| crystal | case | functional | remark | log10 of the net rate per site in s⁻¹, ignoring competing reactions (150 °C) | log10 of the net rate per site in s⁻¹, ignoring competing reactions (250 °C) | log10 of the net rate per site in s⁻¹, ignoring competing reactions (350 °C) |
|---|---|---|---|---|---|---|
| non-crystalline HfO2 with 6.7 surface OH groups per square nanometer | reaction [C6H5FN]* + HfCl4 → Cl* + [C6H5FN]HfCl3 at a full inhibitor layer of FC6H4NH2 (bound by FC6H4NH2 + OH* → C6H5NF* + H2O; 3.3 per nm²), less one molecule per cell,, 1.19 nm² supercell, gas pressure 10 Pa | transition-state theory on ωB97M-V//r2SCAN+rVV10 | not checked against measurements; from a constrained structure, not a true saddle; in the adsorbed product the ligand only bridges to the surface; one patch of a glass that a learned potential made; with estimated vibrations | -15.5 | -8.8 | -4.2 |